Computed values

When Hg4 S1 Se3 in Pmn2$_1$ is calculated with r2SCAN, the lattice constant a is 8.639 Å, the lattice constant b is 7.496 Å and the lattice constant c is 7.085 Å. When Rh1 Ta1 in Pmma is calculated with PBEsol+SOC, the density of states within about 0.4 eV of the Fermi level is 0.822 states/eV per atom.